Computed values

Task: estimate the PBEsol result for the ordered Hf0.5Zr0.5Sb0.5As0.5 (11-20) surface (P-6m2, No. 187) (7.7 Å film).
Answer: D(E) averaged from about 0.2 eV below to about 0.2 eV above E_F 0.692 states/eV per atom

Task: estimate the SCAN+rVV10 result for Ba3CaMg intermetallic (Cmcm, No. 63).
Answer: D(E) averaged from about 0.2 eV below to about 0.2 eV above E_F 1.433 states/eV per atom

Q: What does PBEsol give for the (100) facet of BaIn2Ga2 intermetallic (I4/mmm, No. 139) (7.1 Å film)?
A: The D(E) averaged from about 0.2 eV below to about 0.2 eV above E_F is 0.663 states/eV per atom.

Q: What does LDA give for the (100) facet of MnIr2Co intermetallic (I-4m2, No. 119) (7.3 Å film)?
A: The D(E) averaged from about 0.2 eV below to about 0.2 eV above E_F is 1.320 states/eV per atom, the spin polarization near the Fermi level is 4.85 % and the largest on-site spin moment is 3.615 Bohr magnetons.

Q: What does r2SCAN+rVV10 give for the (101) facet of NiAu4Cu5 intermetallic (P4/mmm, No. 123) (11.0 Å film) (remark: doubtful)?
A: The D(E) averaged from about 0.2 eV below to about 0.2 eV above E_F is 0.490 states/eV per atom.

Task: estimate the rMS-RPBEl result for MgGa2Al2 intermetallic (I4/mmm, No. 139).
Answer: D(E) averaged from about 0.2 eV below to about 0.2 eV above E_F 0.295 states/eV per atom

Q: What does HSE06 give for the (110) surface of Sc4PdIn3 (P4/mmm) (11.6 Å film)?
A: The D(E) averaged from about 0.2 eV below to about 0.2 eV above E_F is 0.492 states/eV per atom.

Task: estimate the HSE06 result for Sc4SbTe3 (I4/mmm, No. 139).
Answer: D(E) averaged from about 0.2 eV below to about 0.2 eV above E_F 0.495 states/eV per atom

Task: estimate the TM result for a 2D sheet of titanium telluride TiTe2 (P6_3mc, No. 186) (1 layer).
Answer: D(E) averaged from about 0.2 eV below to about 0.2 eV above E_F 0.453 states/eV per atom

Q: What does r2SCAN+D3(BJ) give for the lanthanum zinc nitride La3ZnN (R-3c, No. 167)?
A: The D(E) averaged from about 0.2 eV below to about 0.2 eV above E_F is 0.422 states/eV per atom.

Q: What does LDA give for a 2D sheet of titanium manganese sulfide TiMn2S6 (C2/m, No. 12) (1 layer)?
A: The D(E) averaged from about 0.2 eV below to about 0.2 eV above E_F is 0.345 states/eV per atom, the spin polarization near the Fermi level is -33.58 % and the largest on-site spin moment is 2.666 Bohr magnetons.

Task: estimate the SCAN+rVV10 result for a film, in (0001) orientation, of Mg3La intermetallic (about 8 Å thick) (remark: doubtful).
Answer: D(E) averaged from about 0.2 eV below to about 0.2 eV above E_F 0.773 states/eV per atom